Calculated properties

Compound	System	Functional	Remark	Net s spin on the atom (in its PAW sphere) [electrons]	Net p spin on the atom (in its PAW sphere) [electrons]
a-InGaZnO4 at a low density of 5.24 g/cm³	O atom (neighbours Ga at 1.84 Å (which has 4 O), Zn at 1.94 Å (4 O), In at 2.05 Å (3 O); 3.66 Å from the defect) at an O vacancy holding one H (charge 0; as H on metal; the missing O was bonded to 2 In and 2 Zn; nearest metals Zn at 1.8 Å, Zn at 2.0 Å, Ga at 3.3 Å, In at 3.3 Å and In at 3.4 Å)	r2SCAN meta-GGA	a learned potential made the glass; it may ionize in a larger cell; this form is never the stable one in HSE06	0.009	0.081